First-principles data

r²SCAN+rVV10 gives a surface Zr atom (bonded to 6 O, and to Cl of the adsorbate; 1.6 Å below the adsorbate-free surface's top heavy atom) beside the adsorbed product of the step O-H* + O-HfCl3* → (O)2HfCl2* + HCl (earlier: HfCl4 binds at O-H and loses Cl as HCl) on OH-terminated m-ZrO2(-111) (4.5 bridging OH nm⁻²) (adsorbed at a surface density of 0.75 × 10¹⁴ per cm²) (remark: the product may have lower forms) a shortest Zr–O bond of 2.03 Å, a d_max(Zr–O) of 2.33 Å and a distance from surface Zr to the bonded Cl atom of the adsorbate of 2.77 Å.